DFT results

According to r²SCAN, MgPd4Cu [C2/m] has an elastic constant (C44) of 52.9 GPa, an elastic constant (C55) of 72.7 GPa, an elastic constant (C66) of 86.8 GPa, an elastic constant (C15) of -35.6 GPa, an elastic constant (C25) of 12.2 GPa and an elastic constant (C35) of 23.2 GPa.
At the r²SCAN level, Cu3PuSe3 [R-3] shows an electron density of states mass of 15 m_e, an effective density of conduction states at 300 K of 1.4e+21 per cm³, a distance to the next conduction band of its spin of 0.01 eV, a hole mass of 0.46 m_e, a hole density of states mass of 0.68 m_e and an effective density of valence states at 300 K of 1.4e+19 per cm³.